Simulation summary

## SrCaB4C4 in I422
HSE results
remark: doubtful: it includes the strain energy of another functional's geometry
ΔE<sub>mix</sub> vs. I4/mcm CaB<sub>2</sub>C<sub>2</sub> and I4/mcm SrB<sub>2</sub>C<sub>2</sub>: 11.56 meV per atom

## ZnSiSb<sub>2</sub> in Pna2<sub>1</sub>, no. 33
PET-MAD-S 1.6 (machine-learned potential) results
remark: without LO-TO splitting
highest Γ-point phonon frequency: 346 cm⁻¹